Calculated properties

According to r2SCAN+rVV10+SOC, a substitutional aluminum impurity at the copper site (Al_Cu) in auricupride (AuCu3) (substitution level 1/24) (remark: doubtful: it includes the strain energy of another functional's geometry) has an energy of substitution of -0.8 eV.
According to DFT-r2SCAN, a substitutional chlorine impurity at the sulfur site (Cl_S) in Li4SSe in P4/mmm (substitution level 1/4) has an energy of substitution of 1.8 eV.
At the SCAN+rVV10 level, a substitutional zinc impurity at the indium site (Zn_In) in La6In2CO in Fm-3m (substitution level 1/8) (remark: doubtful: it includes the strain energy of another functional's geometry) shows an energy of substitution of 1.6 eV.
According to DFT-PBEsol, a substitutional gold impurity at the platinum site (Au_Pt) (7-fold site) in SrPt3Si2 in P63/mmc (substitution level 1/18) has an energy of substitution of 1.0 eV.
According to DFT-PBEsol, a substitutional tungsten impurity at the molybdenum site (W_Mo) in MoP in P3m1 (substitution level 1/18) has an energy of substitution of 0.5 eV.
At the r2SCAN+rVV10 level, a substitutional zirconium impurity at the tantalum site (Zr_Ta) (site 2 of 2) in Ta2WMoO11 in R3m (substitution level 1/4) shows an energy of substitution of 1.4 eV.
At the vdW-DF3-opt1 level, Si substituting for Sb (site 2 of 2) in La4Sb3Bi in I4/mmm (1 in 12) (remark: doubtful: it includes the strain energy of another functional's geometry) shows an energy of substitution of 2.0 eV.
According to rev-vdW-DF2, a substitutional aluminum impurity at the chromium site (Al_Cr) in hexagonal Cr2N (substitution level 1/18) (remark: doubtful: it includes the strain energy of another functional's geometry) has an energy of substitution of 0.0 eV.
According to DFT-HSE06, a substitutional rhenium impurity at the tantalum site (Re_Ta) in M'-GdTaO4 (substitution level 1/4) has an energy of substitution of 5.9 eV.
According to DFT-r2SCAN, a substitutional niobium impurity at the tin site (Nb_Sn) in L12 Ni3Sn in Pm-3m (substitution level 1/8) has an energy of substitution of -0.7 eV.
At the DFT-PBEsol level, a substitutional strontium impurity at the barium site (Sr_Ba) (6-fold site) in Ba3Cr2O8 in R-3m (substitution level 1/6) shows an energy of substitution of 0.2 eV.
At the DFT (LDA) level, a substitutional bismuth impurity at the tellurium site (Bi_Te) (next to 1 Cd and 5 Pb) in Pb5CdSe3Te3 in P1 (substitution level 1/6) (remark: doubtful: it includes the strain energy of another functional's geometry) shows an energy of substitution of 1.4 eV.
At the DFT-r2SCAN level, a substitutional germanium impurity at the arsenic site (Ge_As) (site 2 of 3) in Ga4AlP2As3 in Imm2 (substitution level 1/15) (remark: doubtful) shows an energy of substitution of 1.9 eV.
At the OFR2 level, a substitutional magnesium impurity at the lithium site (Mg_Li) in Li2Sn2Se3 in P-1 (substitution level 1/10) (remark: doubtful: it includes the strain energy of another functional's geometry) shows an energy of substitution of 0.6 eV.
At the DFT-HSE06 level, a substitutional lutetium impurity at the lanthanum site (Lu_La) (6-fold site) in La3Pt9AlB2 in P-3m1 (substitution level 1/6) shows an energy of substitution of 0.3 eV.
At the PET-MAD-S 1.6 (machine-learned potential) level, a substitutional tantalum impurity at the zirconium site (Ta_Zr) in FeB-type ZrGe (substitution level 1/16) shows an energy of substitution of 1.7 eV.
At the r2SCAN-L level, a substitutional yttrium impurity at the molybdenum site (Y_Mo) in MoAl5 in C2/c (substitution level 1/6) (remark: doubtful: it includes the strain energy of another functional's geometry) shows an energy of substitution of 1.6 eV.
According to DFT-PBEsol, Se substituting for Cl (next to 2 Cd and 2 Sr) in SrPbCdO2Cl2 in Cm (1 in 8) has an energy of substitution of 2.6 eV.
At the DFT-HSE06 level, a substitutional palladium impurity at the silver site (Pd_Ag) (next to 4 Ag, 5 Co and 3 Cu) in Co2Ag2Cu3 in Cm (substitution level 1/10) (remark: doubtful: it includes the strain energy of another functional's geometry) shows an energy of substitution of -1.3 eV.
According to DFT-PBEsol, a substitutional scandium impurity at the tantalum site (Sc_Ta) (site 3 of 3) in Ta5Mo in C2/m (substitution level 1/20) has an energy of substitution of 0.8 eV.
At the DFT-r2SCAN level, a substitutional zirconium impurity at the hafnium site (Zr_Hf) in Hf4InSn in P4/mcc (substitution level 1/16) shows an energy of substitution of -0.2 eV.
According to r2SCAN+SOC, a substitutional gallium impurity at the gold site (Ga_Au) in Au2Cu in I4/mmm (substitution level 1/18) (remark: doubtful: it includes the strain energy of another functional's geometry) has an energy of substitution of -0.1 eV.
According to WC, Se substituting for S (site 2 of 3) in Cd3Zn4S3Te4 in R3m (1 in 9) (remark: doubtful: it includes the strain energy of another functional's geometry) has an energy of substitution of 0.2 eV.
At the DFT-r2SCAN level, a substitutional molybdenum impurity at the tantalum site (Mo_Ta) in Ta2VO6 in P42/mnm (substitution level 1/8) (remark: not the ground state) shows an energy of substitution of 3.4 eV.
According to DFT-r2SCAN, a substitutional bismuth impurity at the arsenic site (Bi_As) (9-fold site) in CaRh6As4 in P-6m2 (substitution level 1/12) has an energy of substitution of 2.0 eV.
According to DFT-PBEsol, Se substituting for As (next to 4 In) in In3AlP3As in R3m (1 in 6) has an energy of substitution of 0.2 eV.
According to DFT (LDA), Ga substituting for Tl (site 1 of 2) in TlInBr3 in R3 (1 in 6) (remark: doubtful: it includes the strain energy of another functional's geometry) has an energy of substitution of 0.6 eV.
According to DFT-PBEsol, a substitutional cadmium impurity at the niobium site (Cd_Nb) (5-fold site) in Ba2Nb5O9 in P4/mmm (substitution level 1/10) has an energy of substitution of 3.1 eV.
At the DFT-r2SCAN level, In substituting for Sn in Na10SrSn12 in I-43m (1 in 24) (remark: doubtful) shows an energy of substitution of 0.7 eV.
At the DFT-r2SCAN level, Si substituting for Ga (next to 4 Sb) in Ga3AlAsSb3 in Pmm2 (1 in 12) shows an energy of substitution of 1.6 eV.
At the DFT-PBEsol level, a substitutional tellurium impurity at the sulfur site (Te_S) in Be2Zn3SSe4 in I-4m2 (substitution level 1/5) shows an energy of substitution of 1.2 eV.
At the DFT-r2SCAN level, a substitutional phosphorus impurity at the sulfur site (P_S) (site 5 of 5) in Sr2B2S5 in P1 (substitution level 1/20) shows an energy of substitution of 2.8 eV.